Simulation summary

Formula, Case, Method, Remark, Result
aqueous reaction of H3PO4 with Si(NH2)F2–N(SiH3)2 (a molecular model of silicon nitride) to cleave the Si–N linkage, "3 additional explicit H₂O, etchant at 1 mol L⁻¹, associative reaction path", r²SCAN-D4/SMD//B3LYP-D4, this method missed its lab check; ωB97M-V's Si-N barriers are far below those from measured etch rates, "Gibbs energy barrier at 25 °C (largest rise from the reactants or any minimum reached first) 32.3 kJ/mol; log10 of the Eyring rate per bond in s⁻¹ (25 °C, 1 mol/L of etchant) 7.1"
Ge-Ge bond cleavage by F⁻ in the germanium cluster model Ge(GeH3)(OH)2-GeH3 in water, "direct reaction in 1 M etchant without forming an adduct, 3 extra explicit solvent waters", ωB97M-V/SMD//B3LYP-D4, this method missed its lab check; ωB97M-V's barriers for Ge and SiGe are far above those from measured etch rates, "Gibbs energy barrier at 25 °C (largest rise from the reactants or any minimum reached first) 117.9 kJ/mol; log10 of the Eyring rate per bond in s⁻¹ (25 °C, 1 mol/L of etchant) -7.9; log10 of the second-order Eyring rate constant per bond in L mol⁻¹ s⁻¹ (25 °C, dilute limit) -7.9"
"Ge–O hydrolysis (cluster: Ge(OH)F2-OGe(OH)3, model for: GeO2, reagent and solvent: water)", "model with 3 extra explicit waters, reacting associatively in pure water", PBE0-D3(BJ)/SMD//B3LYP-D4, this method missed its lab check, "Gibbs energy barrier at 25 °C (largest rise from the reactants or any minimum reached first, even off the path) 28.8 kJ/mol; log10 of the Eyring rate per bond in s⁻¹ (25 °C, in pure water) 7.7"
the aqueous cleavage of the Ge-H bond of Ge(SiH3)F2-H (a cluster model of SiGe) by water, "3 further explicit waters, in pure water, associative path", LC-ωPBE-D3(BJ)/SMD//B3LYP-D4, this method missed its lab check; ωB97M-V's barriers for Ge and SiGe are far above those from measured etch rates, "Gibbs energy barrier at 25 °C (largest rise from the reactants or any minimum reached first) 121.8 kJ/mol; log10 of the Eyring rate per bond in s⁻¹ (25 °C, in pure water) -8.5"